With HSE06 + Boltzmann transport with a constant mean free path, we obtain for CaPdCd intermetallic [Pnma] (r2SCAN cell and atomic positions, with c > a > b) (remark: the same calculation in r2SCAN missed its lab check) an apparent carrier concentration from the magnitude of the mean Hall coefficient at 295 K of 3.82 ×10²² cm⁻³ and a Hall-effect mobility at 295 K per nm of carrier mean free path of 1.09 cm2/V·s.
Calculations on tungsten nickel boride (W$_3$NiB$_3$) [Cmcm] (r2SCAN-relaxed structure, a < b < c) with r²SCAN + Boltzmann transport with a constant mean free path (remark: this method missed its lab check) yield an apparent carrier concentration from the magnitude of the mean Hall coefficient at 295 K of 2.82 ×10²² cm⁻³ and a Hall-effect mobility at 295 K per nm of carrier mean free path of 1.52 cm2/V·s.
Calculations on cesium copper selenide (CsCu$_4$Se$_3$) [P4/mmm] (relaxed using the r2SCAN functional) with PBEsol + Boltzmann transport with a constant mean free path (remark: the same calculation in r2SCAN missed its lab check; so anisotropic that a polycrystal's value can lie far from the mean) yield an apparent carrier concentration from the magnitude of the mean Hall coefficient at 295 K of 0.528 ×10²² cm⁻³ and a Hall-effect mobility at 295 K per nm of carrier mean free path of 3.55 cm2/V·s.
With LAK + Boltzmann transport with a constant mean free path, we obtain for Heusler Au$_2$ZrIn (relaxed using the r2SCAN functional) (remark: the same calculation in r2SCAN missed its lab check) an apparent carrier concentration from the magnitude of the mean Hall coefficient at 295 K of 1.40 ×10²² cm⁻³ and a Hall-effect mobility at 295 K per nm of carrier mean free path of 3.06 cm2/V·s.
With r²SCAN+SOC + Boltzmann transport with a constant mean free path, we obtain for molybdenum boride (Mo$_3$B$_2$) [P4/mbm] (relaxed using the r2SCAN functional) (remark: the same calculation in r2SCAN missed its lab check) an apparent carrier concentration from the magnitude of the mean Hall coefficient at 295 K of 5.60 ×10²² cm⁻³ and a Hall-effect mobility at 295 K per nm of carrier mean free path of 1.23 cm2/V·s.
Calculations on NbNiGe [Pnma] (r2SCAN structure, axes b < a < c) with r²SCAN+SOC + Boltzmann transport with a constant mean free path (remark: the same calculation in r2SCAN missed its lab check; so anisotropic that a polycrystal's value can lie far from the mean) yield an apparent carrier concentration from the magnitude of the mean Hall coefficient at 295 K of 27.4 ×10²² cm⁻³ and a Hall-effect mobility at 295 K per nm of carrier mean free path of 0.117 cm2/V·s.
With LAK + Boltzmann transport with a constant mean free path, we obtain for yttrium platinum silicide (YPt$_2$Si$_2$) [I4/mmm] (relaxed using the r2SCAN functional) (remark: the same calculation in r2SCAN missed its lab check) an apparent carrier concentration from the magnitude of the mean Hall coefficient at 295 K of 5.80 ×10²² cm⁻³ and a Hall-effect mobility at 295 K per nm of carrier mean free path of 0.960 cm2/V·s.
With PBEsol + Boltzmann transport with a constant mean free path, we obtain for Ca$_2$Cu intermetallic [Pnma] (r2SCAN cell and atomic positions, with c > a > b) (remark: the same calculation in r2SCAN missed its lab check; without dispersion, so weakly bound layers or chains may lie too far apart) an apparent carrier concentration from the magnitude of the mean Hall coefficient at 295 K of 4.93 ×10²² cm⁻³ and a Hall-effect mobility at 295 K per nm of carrier mean free path of 0.597 cm2/V·s.
With LAK + Boltzmann transport with a constant mean free path, we obtain for antiperovskite Y$_3$TlC (relaxed using the r2SCAN functional) (remark: the same calculation in r2SCAN missed its lab check; its Fermi surface is small, so slight doping could change this greatly) an apparent carrier concentration from the magnitude of the mean Hall coefficient at 295 K of 0.0284 ×10²² cm⁻³ and a Hall-effect mobility at 295 K per nm of carrier mean free path of 7.15 cm2/V·s.
Calculations on LaAuAl [Pnma] (r2SCAN structure, axes b < c < a) with HSE06 + Boltzmann transport with a constant mean free path (remark: the same calculation in r2SCAN missed its lab check) yield an apparent carrier concentration from the magnitude of the mean Hall coefficient at 295 K of 5.21 ×10²² cm⁻³ and a Hall-effect mobility at 295 K per nm of carrier mean free path of 0.648 cm2/V·s.
Calculations on tantalum platinum telluride (TaPtTe$_5$) [Cmcm] (r2SCAN-relaxed structure, a < b < c) with r²SCAN + Boltzmann transport with a constant mean free path (remark: this method missed its lab check; without dispersion, so weakly bound layers or chains may lie too far apart; so anisotropic that a polycrystal's value can lie far from the mean; numerically unsure, as it hardly conducts in one direction) yield an apparent carrier concentration from the magnitude of the mean Hall coefficient at 295 K of 0.271 ×10²² cm⁻³.
Calculations on LaRu2Ge2 [I4/mmm] (r2SCAN structure) with PBEsol + Boltzmann transport with a constant mean free path (remark: the same calculation in r2SCAN missed its lab check; so anisotropic that a polycrystal's value can lie far from the mean) yield an apparent carrier concentration from the magnitude of the mean Hall coefficient at 295 K of 2.30 ×10²² cm⁻³ and a Hall-effect mobility at 295 K per nm of carrier mean free path of 1.58 cm2/V·s.